formula & space group & theory & result \\
\hline
Sr$_2$Cu$_3$ZnSn$_4$ & P$\bar{4}$m2 & DFT (r2SCAN) & nearest-neighbour Cu–Sn distance 2.59 Å; nearest-neighbour Zn–Sn distance 2.69 Å; nearest-neighbour Sr–Sn distance 3.43 Å \\
Sc5ZrCo6 & Cmmm & DFT (r2SCAN) & nearest-neighbour Sc–Co distance 2.71 Å; nearest-neighbour Zr–Co distance 2.71 Å \\
Ba$_2$As$_2$Te$_5$ & P2$_1$ & r2SCAN+rVV10 & nearest-neighbour As–Te distance 2.60 Å; nearest-neighbour Ba–Te distance 3.46 Å \\
CsLiHfF$_6$ & P$\bar{3}$1c & DFT (r2SCAN) & nearest-neighbour Hf–F distance 2.00 Å; nearest-neighbour Li–F distance 2.05 Å; nearest-neighbour Cs–F distance 3.00 Å \\
LiInBr$_2$ & Pnma & r2SCAN+rVV10 & nearest-neighbour Li–Br distance 2.52 Å; nearest-neighbour In–Br distance 3.14 Å \\
CaIn$_2$ & Imma & DFT (r2SCAN) & nearest-neighbour spacing d(In–In) 2.88 Å; nearest-neighbour Ca–In distance 3.38 Å \\
AgBi$_3$O$_6$ & P2$_1$/c & DFT (r2SCAN) & nearest-neighbour Bi–O distance 2.11 Å; nearest-neighbour Ag–O distance 2.34 Å \\
Bi$_2$Po$_2$Se & R$\bar{3}$m & r2SCAN+rVV10 & nearest-neighbour Bi–Se distance 3.10 Å; nearest-neighbour Bi–Po distance 3.12 Å \\
Ti$_4$TaB$_6$ & Cmmm & DFT (r2SCAN) & nearest-neighbour spacing d(B–B) 1.79 Å; nearest-neighbour Ti–B distance 2.33 Å; nearest-neighbour Ta–B distance 2.42 Å \\
Sc$_4$In & I4/m & DFT (r2SCAN) & nearest-neighbour spacing d(Sc–Sc) 3.14 Å; nearest-neighbour Sc–In distance 3.20 Å \\
Pt$_8$SiB$_2$ & C2/m & DFT (r2SCAN) & nearest-neighbour Pt–B distance 2.17 Å; nearest-neighbour Pt–Si distance 2.33 Å \\
Sc$_4$Rh$_3$Ag & P4/mmm & DFT (r2SCAN) & nearest-neighbour Sc–Rh distance 2.76 Å; nearest-neighbour Sc–Ag distance 2.98 Å \\
BiSnS$_2$Cl & C2/m & r2SCAN+rVV10 & nearest-neighbour Bi–S distance 2.66 Å; nearest-neighbour Sn–S distance 2.81 Å; nearest-neighbour Sn–Cl distance 2.84 Å \\
YbPd(CO3)2 & P-1 & DFT (r2SCAN) & nearest-neighbour C–O distance 1.26 Å; nearest-neighbour Pd–O distance 2.15 Å; nearest-neighbour Yb–O distance 2.25 Å \\
Ba$_3$Au & P4/mmm & DFT (r2SCAN) & nearest-neighbour Ba–Au distance 3.45 Å; nearest-neighbour spacing d(Ba–Ba) 3.72 Å \\
Pd$_5$HgP & P4/mmm & DFT (r2SCAN) & nearest-neighbour Pd–P distance 2.41 Å; nearest-neighbour Pd–Hg distance 2.79 Å \\
Ba$_9$Mg$_4$H & I4/m & DFT (r2SCAN) & nearest-neighbour Ba–H distance 2.98 Å; nearest-neighbour Ba–Mg distance 3.74 Å \\
YVSi & P4/nmm & DFT (r2SCAN) & nearest-neighbour V–Si distance 2.55 Å; nearest-neighbour Y–Si distance 2.90 Å \\
Fe2Rh4GaAl & P4/mmm & DFT (r2SCAN) & nearest-neighbour Fe–Rh distance 2.59 Å; nearest-neighbour Rh–Al distance 2.59 Å; nearest-neighbour Rh–Ga distance 2.59 Å \\
Sc2IrSi & Amm2 & DFT (r2SCAN) & nearest-neighbour Ir–Si distance 2.42 Å; nearest-neighbour Sc–Ir distance 2.78 Å \\
CsTl$_2$IF$_2$ & P2$_1$/m & r2SCAN+rVV10 & nearest-neighbour Tl–F distance 2.40 Å; nearest-neighbour Cs–F distance 2.90 Å; nearest-neighbour Tl–I distance 3.34 Å \\
Ni$_6$SnSb & P4/mmm & DFT (r2SCAN) & nearest-neighbour spacing d(Ni–Ni) 2.60 Å; nearest-neighbour Ni–Sb distance 2.60 Å; nearest-neighbour Ni–Sn distance 2.61 Å \\
Cs$_4$Ce$_3$NdS$_8$ & R$\bar{3}$m & r2SCAN+rVV10 & nearest-neighbour Nd–S distance 2.87 Å; nearest-neighbour Ce–S distance 2.88 Å; nearest-neighbour Cs–S distance 3.50 Å \\
KCeAuS$_3$ & Cmcm & r2SCAN+rVV10 & nearest-neighbour Au–S distance 2.41 Å; nearest-neighbour Ce–S distance 2.75 Å; nearest-neighbour K–S distance 3.18 Å \\